{"compound": "Co5CuGa4", "space_group": "P4/mmm, No. 123", "system": "(110) slab, slab thickness = 8.0 Å", "method": "DFT-r2SCAN", "density of states within about 0.2 eV of the Fermi level [states/eV per atom]": 0.501, "spin polarisation near the Fermi level [%]": -21.61, "largest spin moment on one atom [μB]": 1.849}